Relaxed structures from a DFT study of the reaction Ni(CH2CHCH2)2* → Ni(CH2CHCH2)(CH2CCH2)* + H* on Ni-terminated δ-Ni2Si(100) (axes b < a < c) precovered with 6.7 CH3 per nm²

They can include metastable forms and reference structures, such as a clean host or a free molecule. Learned potentials proposed many of the starting structures, and made any amorphous part.

A slab (C7H21Ni48Si24), relaxed in rev-vdW-DF2 with the first 32 atoms held:
100
Lattice="10.2355 0 0 -0.551 10.2207 0 0 0 27.5" pbc="T T F"
Ni 0.311 1.679 6
Ni 7.85 4.234 6
Ni 5.154 6.789 6
Ni 2.457 9.344 6
Ni 4.737 0.949 6.646
Ni 2.041 3.504 6.646
Ni 9.58 6.059 6.646
Ni 6.883 8.614 6.646
Si 9.008 0.055 6.872
Si 6.311 2.61 6.872
Si 3.615 5.165 6.872
Si 0.918 7.72 6.872
Si 2.542 1.332 7.232
Si -0.155 3.887 7.232
Si 7.384 6.443 7.232
Si 4.687 8.998 7.232
Ni 8.507 2.226 7.459
Ni 5.81 4.782 7.459
Ni 3.114 7.337 7.459
Ni 0.417 9.892 7.459
Ni 6.777 0.401 8.104
Ni 4.081 2.956 8.104
Ni 1.384 5.511 8.104
Ni 8.923 8.067 8.104
Ni 0.762 2.154 8.508
Ni 8.3 4.709 8.508
Ni 5.604 7.264 8.508
Ni 2.907 9.819 8.508
Ni 9.268 0.329 9.154
Ni 6.571 2.884 9.154
Ni 3.874 5.439 9.154
Ni 1.178 7.994 9.154
Si 4.984 1.218 9.353
Si 2.291 3.77 9.375
Si 9.832 6.324 9.373
Si 7.137 8.876 9.351
Si 8.746 2.479 9.784
Si 6.043 5.032 9.788
Si 3.344 7.58 9.788
Si 0.654 10.139 9.787
Ni 4.926 9.251 9.941
Ni 2.776 1.581 9.982
Ni 0.082 4.138 9.986
Ni 7.62 6.692 9.979
Ni 7.208 0.857 10.533
Ni 4.495 3.404 10.562
Ni 1.801 5.951 10.564
Ni 9.348 8.505 10.561
Ni 0.362 1.737 10.987
Ni 7.906 4.288 10.987
Ni 5.203 6.862 10.979
Ni 2.527 9.396 10.979
Ni 4.692 0.921 11.608
Ni 2.007 3.468 11.632
Ni 9.54 6.03 11.631
Ni 6.855 8.572 11.605
Si 6.25 2.559 12.09
Si 3.543 5.093 12.139
Si 0.851 7.647 12.133
Si 8.41 10.215 12.083
Ni 5.786 4.776 12.211
Ni 3.097 7.317 12.237
Ni 0.414 9.867 12.212
Ni 8.485 2.205 12.251
Si 4.691 9.005 12.347
Si 2.55 1.351 12.408
Si -0.145 3.903 12.413
Si 7.397 6.455 12.405
Ni 6.79 0.416 12.837
Ni 4.121 2.951 12.963
Ni 1.397 5.535 12.965
Ni 8.909 8.115 12.962
C 1.839 0.604 14.06
H 8.63 2.332 14.114
C 9.396 3.166 14.075
H 5.939 4.872 14.085
C 6.696 5.706 14.059
H 3.303 7.516 14.123
C 4.069 8.345 14.07
H 0.519 10 14.085
H 2.695 0.213 14.623
H 1.388 1.437 14.614
H 0.024 2.786 14.635
H 8.943 3.997 14.63
H 7.561 5.326 14.618
H 6.236 6.531 14.617
H 4.942 7.969 14.619
H 3.625 9.189 14.616
C 4.187 2.73 14.898
C 1.307 5.496 14.91
C 8.653 8.213 14.891
H 4.45 1.703 15.191
H 0.273 5.671 15.24
H 7.599 8.351 15.173
H 3.191 2.983 15.293
H 4.932 3.422 15.322
H 1.654 4.514 15.265
H 1.955 6.282 15.329
H 9.026 7.263 15.308
H 9.243 9.047 15.304
